Simulation summary

Formula  Space group  Case  Method  Remark  Result
In3Ga  Fm-3m  -  DFT (r2SCAN)  -  E_hull 103 meV/atom
AgAuPdSn2  P4/nmm, no. 129  197Au Mössbauer spectrum  DFT (r2SCAN)  -  Au Mössbauer ΔEQ -1.59 mm/s; gold electric field gradient (Vzz) -15.0 ×10²¹ V/m²; asymmetry parameter η of the Au EFG tensor 0.00
Ba2Bi2O7  Imma  neutral Bi vacancy, site 4b at 0 0 0.5, Bi-rich  DFT (r2SCAN)  -  E_f (unrelaxed) 11.93 eV
SrUO4  R-3m  holes  HSE06+SOC  -  absolute Seebeck coefficient S(T = 300 K) at doping level N = 1e+18 cm⁻³ 754 uV/K; absolute Seebeck coefficient S(T = 300 K) at doping level N = 1e+19 cm⁻³ 555 uV/K; absolute Seebeck coefficient S(T = 300 K) at doping level N = 1e+20 cm⁻³ 358 uV/K; absolute Seebeck coefficient S(T = 300 K) at doping level N = 1e+21 cm⁻³ 166 uV/K
stannite Cu2ZnGeS4  I-42m  neutral Ge vacancy, Ge-rich  DFT (r2SCAN)  ends as Cu on Ge's site beside a vacancy of Cu  change in total magnetization 0.0 Bohr magnetons
O21Pb4Se6V2  Fdd2, no. 43  at the r2SCAN geometry  G₀W₀@PBE  -  computed minimum direct energy gap 4.19 eV
Ca6Al2O  C2/m  -  DFT (r2SCAN)  -  minimum Ca–O interatomic distance 2.33 Å; minimum Ca–Al interatomic distance 3.22 Å
AlSe3Y  Cmc2_1, no. 36  -  r2SCAN+rVV10  -  square root of the per-axis mean-square displacement (MSD) of Y at 0 K 0.043 Å; square root of the per-axis mean-square displacement (MSD) of Al at 0 K 0.054 Å; square root of the per-axis mean-square displacement (MSD) of Se at 0 K 0.046 Å
o-hafnium(IV) oxide  Pca2_1, no. 29  substitutional vanadium on the Hf site, optimal growth conditions for forming the defect  r2SCAN with HSE06 band edges  further charges may be stable  defect formation energy at mid-gap 0.66 eV
In0.3125Al0.5Ga0.1875N–In0.1875Al0.5Ga0.3125N heterointerface, pseudomorphic on GaN(0001)  -  -  HSE06+SOC  the electron barrier from the first layer into the second missed its lab check  computed band gap Eg of In0.3125Al0.5Ga0.1875N 2.870 eV
CrIrPd2  P4/mmm, no. 123  -  r2SCAN+SOC  -  orbital moment per Cr atom (M ∥ a) 0.016 Bohr magnetons
Bi2Te3(0001) with an YTaO4(001) overlayer  -  -  r2SCAN+rVV10 with HSE06 band edges  -  valence-band offset (YTaO4 minus Bi2Te3) -3.05 eV; conduction-band offset (YTaO4 minus Bi2Te3) 2.49 eV
rhombohedral perovskite lanthanum aluminium oxide  -  Hf–Hf complex (Hf(Al)–Hf(Al))  hybrid DFT (HSE06)  the host may rearrange around Hf_Al–Hf_Al(0)  binding energy of the complex (neutral pair from neutral constituents, > 0 is attractive) 0.89 eV
Fe2Pt9Ti  P4/mmm, no. 123  -  r2SCAN+SOC  -  orbital moment per Fe atom (M ∥ a) 0.057 Bohr magnetons; orbital moment of Fe for c-axis magnetisation 0.058 Bohr magnetons
Co5Ni12Y2  R-3m, no. 166  -  r2SCAN+SOC  -  orbital moment of Y for c-axis magnetisation -0.009 Bohr magnetons; orbital moment per Y atom (M ∥ a) -0.010 Bohr magnetons
Cu2H2NaO10Se2  C2/m, no. 12  -  DFT (r2SCAN)  -  mean atomic volume 11.4 Å3/atom
AgAuLa  Pmma, no. 51  197Au Mössbauer spectrum  DFT (r2SCAN)  -  Au Mössbauer ΔEQ 3.57 mm/s; gold electric field gradient (Vzz) 33.7 ×10²¹ V/m²; asymmetry parameter η of the Au EFG tensor 0.04
HgNa4P2  R-3m, no. 166  substitutional C on the P site (C(P))  hybrid DFT (HSE06)  -  (+/0) donor level above the valence band 0.41 eV; donor ionization energy (+/0) 1.17 eV; acceptor ionization energy (0/−) 1.09 eV; (0/−) acceptor level below the conduction band 0.49 eV
Ac2NpTe6Tl3  C2/m, no. 12  -  r2SCAN+rVV10  -  computed band gap 1.16 eV
CrMoO7V  P-1, no. 2  -  r2SCAN+SOC  -  μ_orb of Cr (spins ∥ [−0.16 1 0.39]) -0.029 Bohr magnetons; μ_orb of Cr (spins ∥ [0.43 −0.69 1]) -0.028 Bohr magnetons
Cd(CH4N2S)2(SCN)2 (bis(thiourea) cadmium thiocyanate)  P-1, no. 2  holes  HSE06+SOC  The holes are so heavy that they may hop rather than move in bands, which the calculation assumes  peak τ-scaled power factor σS²/τ at 300 K 9.0 ×10¹⁰ W/(m K² s); peak τ-scaled power factor σS²/τ at 600 K 15 ×10¹⁰ W/(m K² s); peak τ-scaled power factor σS²/τ at 900 K 17 ×10¹⁰ W/(m K² s)
Ba5Sb  P4/mmm  -  DFT (r2SCAN)  -  closest Ba–Ba contact distance 3.55 Å; minimum Ba–Sb interatomic distance 3.57 Å
AuPd3Te8  C2/m, no. 12  -  r2SCAN+rVV10  -  gold electric field gradient (Vzz) 8.91 ×10²¹ V/m²; asymmetry parameter η of the Au EFG tensor 0.54; Au NQCC (absolute value) 118 MHz; highest Au NQR frequency 61.7 MHz
Cd2MgO4Zn  Imma, no. 74  -  GW (G₀W₀@r2SCAN)  -  computed band gap 2.33 eV